Formula & Theory & Remark & Adatom adsorption energy, E_ads = E(slab+atom) − E(slab) − E(atom) [eV] \\
\hline
single Ru adatom on a pseudomorphic Rh monolayer on Ru(0001) & RPBE & the same calculation in r2SCAN+rVV10 missed its lab check on metal adatoms; the added element's arrangement is assumed & -3.904 \\